According to Ziman's formula (on r²SCAN's electron-phonon coupling, with PBEsol's spin-orbit correction), tetragonal Ta2ZrN (space group P4/nmm) has a rise of the phonon-limited resistivity with temperature at 300 K in r2SCAN, with any correction for spin-orbit coupling of 0.372 % per K.

At the Ziman's formula (on r²SCAN's electron-phonon coupling, with PBEsol's spin-orbit correction) level, tetragonal SnCuPd2 (space group P4/mmm) (spin-orbit: if heavy) shows a rise of the phonon-limited resistivity with temperature at 300 K in r2SCAN, with any correction for spin-orbit coupling of 0.346 % per K.

According to Ziman's formula (on r²SCAN's electron-phonon coupling, with PBEsol's spin-orbit correction), ε-Ag3Sn (space group Pmmn) has a rise of the phonon-limited resistivity with temperature at 300 K in r2SCAN, with any correction for spin-orbit coupling of 0.343 % per K.

According to Ziman's formula (on r²SCAN's electron-phonon coupling, with PBEsol's spin-orbit correction), rhombohedral YLuGeAs (space group R3m) (spin-orbit: if heavy) has a rise of the phonon-limited resistivity with temperature at 300 K in r2SCAN, with any correction for spin-orbit coupling of 0.350 % per K.

According to Ziman's formula (on r²SCAN's electron-phonon coupling, with PBEsol's spin-orbit correction), Ti4RuOs3 (space group R-3m) has a rise of the phonon-limited resistivity with temperature at 300 K in r2SCAN, with any correction for spin-orbit coupling of 0.400 % per K.

According to Ziman's formula (on r²SCAN's electron-phonon coupling, with PBEsol's spin-orbit correction), hexagonal AlHfMg2B8 (space group P6/mmm) (spin-orbit: if heavy) has a rise of the phonon-limited resistivity with temperature at 300 K in r2SCAN, with any correction for spin-orbit coupling of 0.591 % per K.

At the Ziman's formula (on r²SCAN's electron-phonon coupling, with PBEsol's spin-orbit correction) level, hexagonal Hf2ScN3 (space group P6_3mc) (spin-orbit: if heavy) shows a rise of the phonon-limited resistivity with temperature at 300 K in r2SCAN, with any correction for spin-orbit coupling of 0.471 % per K.

According to Ziman's formula (on r²SCAN's electron-phonon coupling, with PBEsol's spin-orbit correction), tetragonal Ir2Y5Si (space group I4/mcm) (spin-orbit: if heavy) has a rise of the phonon-limited resistivity with temperature at 300 K in r2SCAN, with any correction for spin-orbit coupling of 0.348 % per K.

At the Ziman's formula (on r²SCAN's electron-phonon coupling, with PBEsol's spin-orbit correction) level, TaMo2 (space group Cmcm) shows a rise of the phonon-limited resistivity with temperature at 300 K in r2SCAN, with any correction for spin-orbit coupling of 0.377 % per K.

At the Ziman's formula (on r²SCAN's electron-phonon coupling, with PBEsol's spin-orbit correction) level, orthorhombic Th2YAs2Se (space group Immm) (spin-orbit: if heavy) shows a rise of the phonon-limited resistivity with temperature at 300 K in r2SCAN, with any correction for spin-orbit coupling of 0.349 % per K.

At the Ziman's formula (on r²SCAN's electron-phonon coupling, with PBEsol's spin-orbit correction) level, tetragonal ScSbTe (space group P4/nmm) (spin-orbit: if heavy) shows a rise of the phonon-limited resistivity with temperature at 300 K in r2SCAN, with any correction for spin-orbit coupling of 0.354 % per K.

According to Ziman's formula (on r²SCAN's electron-phonon coupling, with PBEsol's spin-orbit correction), hexagonal Sc3Sb2Te (space group P6_3/mmc) (spin-orbit: if heavy) has a rise of the phonon-limited resistivity with temperature at 300 K in r2SCAN, with any correction for spin-orbit coupling of 0.369 % per K.

At the Ziman's formula (on r²SCAN's electron-phonon coupling, with PBEsol's spin-orbit correction) level, Lu3HfN4 (space group Pm-3m) (spin-orbit: if heavy) shows a rise of the phonon-limited resistivity with temperature at 300 K in r2SCAN, with any correction for spin-orbit coupling of 0.440 % per K.

According to Ziman's formula (on r²SCAN's electron-phonon coupling, with PBEsol's spin-orbit correction), orthorhombic GaZn3Pt4 (space group Pmmm) (spin-orbit: if heavy) has a rise of the phonon-limited resistivity with temperature at 300 K in r2SCAN, with any correction for spin-orbit coupling of 0.345 % per K.

According to Ziman's formula (on r²SCAN's electron-phonon coupling, with PBEsol's spin-orbit correction), rhombohedral Mo5P4Te2 (space group R3m) (spin-orbit: if heavy) has a rise of the phonon-limited resistivity with temperature at 300 K in r2SCAN, with any correction for spin-orbit coupling of 0.402 % per K.

According to Ziman's formula (on r²SCAN's electron-phonon coupling, with PBEsol's spin-orbit correction), tetragonal TaScCN (space group P4/nmm) (spin-orbit: if heavy) has a rise of the phonon-limited resistivity with temperature at 300 K in r2SCAN, with any correction for spin-orbit coupling of 0.417 % per K.